DFT results

formula, symmetry, case, functional, remark, result, lab value
hexagonal CdTe(10-10) surface, -, 15.8 Å thick film, LDA, -, electron affinity χ 4.39 eV, CdTe (F-43m): electron affinity = 4.28 eV (p-type)
tetragonal Al3Co4Fe(110) surface, "P4/mmm, No. 123", 4.0 Å thick film, r²SCAN, doubtful, surface energy per unit area 2.36 J/m², -
tetragonal Al2FeB2, "P4/mbm, No. 127", -, OFR2, -, electronic density of states near the Fermi level (within about 0.4 eV) 0.344 states/eV per atom; DOS spin polarization near EF 7.34 %; largest local magnetic moment (spin contribution) 0.301 μ_B, -
Hf3Zr5N8, R-3m, "F substituting for N (next to 3 Hf and 3 Zr), 1 in 16", PBEsol, -, electronic density of states near the Fermi level (within about 0.4 eV) 0.327 states/eV per atom, -
hexagonal SnCa3, "P6_3/m, No. 176", -, r²SCAN+D3(BJ), -, volume 30.7 Å^3/atom, -
trigonal CdPb2STe2(11-20) surface, "P-3m1, No. 164", 13.0 Å thick film, PBEsol, "doubtful: the cells may differ in a second way, such as a distortion that only some of them made, so their differences needn't come from the stated change", calculated Eg (direct) 0.968 eV, -
monoclinic Hf3C2, "C2/m, No. 12", -, PBEsol, -, cell length a 5.654 Å; cell length b 3.263 Å; cell parameter along the c axis 8.119 Å; mass per unit volume 12.76 g/cm^3; mean nearest-neighbour distance 2.246 Å; mean separation ⟨d⟩ between hafnium and its 3 closest neighbors 2.260 Å, -
triclinic Ta6TiZr3Si8, "P1, No. 1", -, HSE06, -, "electronic density of states near the Fermi level (within about 0.4 eV) 0.287 states/eV per atom; energy of mixing ΔE_mix (reference states: Ti2Ta3Si4 and Zr2Ta3Si4, both in space group P21/c) 2.837 meV per atom", -